r²SCAN gives In5NP4 in R3m (under uniaxial strain of +3% in the [0001] direction) a strain averaged over the two transverse directions of -0.715 %.
r²SCAN gives ScYLi2Se2S2 in P2/m a ρ of 3.729 g/cc, a nearest-neighbor distance averaged over all atoms of 2.669 angstrom, a lattice parameter a of 6.702 angstrom, a lattice parameter b of 3.883 angstrom, a lattice parameter c of 6.741 angstrom and an interaxial angle β in the conventional cell of 110.2 deg.